* trigonal Al1 Ga2 Ni3(11-20) slab in P-3m1, #164, 8.1 Å film: HSEsol calculated band gap 0.00 eV
* trigonal ordered MoS0.5SeTe0.5 in P3m1, #156, neutral sulfur vacancy, 24-atom cell: r2SCAN+rVV10 mean outward shift of the defect site's first shell of neighbours -0.004 Å, largest shift of a host atom 0.075 Å
* monoclinic Al3 As2 B1 Ga2 Sb4 in Cm, #8: r²SCAN volume 25.1 Å³ per atom
* Nb4AsP3 in Pc, neutral P vacancy (site 2 of 3), 32-atom cell: r²SCAN mean outward shift of the defect site's first shell of neighbours 0.034 Å, largest shift of a host atom 0.058 Å
* cubic Bi1 Pt1 S1(0 0 1) slab in P213, #198, 12.6 Å film: HSE (remark: doubtful) calculated smallest direct gap 0.403 eV
* tetragonal Ba2 P1 Sb2 Sc2 in I4/mmm, #139, neutral scandium-on-antimony antisite defect, 35-atom cell: r²SCAN mean outward shift of the defect site's first shell of neighbours 0.327 Å, largest shift of a host atom 0.353 Å
* monoclinic Cu1 Fe1 Zr3 in C2/m, #12: MS-B86bl (remark: doubtful: it includes the strain energy of another functional's geometry) formation energy -0.09 eV per atom
* tetragonal Al1 Ru4 Ti5(1 0 1) slab in P4/mmm, #123, 12.0 Å film: HISS (remark: doubtful: it includes the strain energy of another functional's geometry) surface energy 2.94 J/m²
* monoclinic Ni8 Sc3 Sn1 in Cm, #8, neutral nickel vacancy (site 1 of 4), 36-atom cell: r²SCAN mean outward shift of the defect site's first shell of neighbours -0.036 Å, largest shift of a host atom 0.045 Å
* trigonal Ca1 F6 In1 V1 in P312, #149, neutral calcium interstitial, 27-atom cell: GGA-PBEsol net spin moment of the cell 8 μB, largest spin moment on one atom 2.178 μB
* Au5Zn4Al in P4/mmm, Ag substituting for Zn (next to 1 Al, 8 Au and 5 Zn), 1 in 16: LDA (remark: doubtful: it includes the strain energy of another functional's geometry) substitution energy 0.25 eV
* cubic Al1 Ni2 Ta1 in Fm-3m, #225: SevenNet-l3i5 (machine-learned potential) volume 13.3 Å³ per atom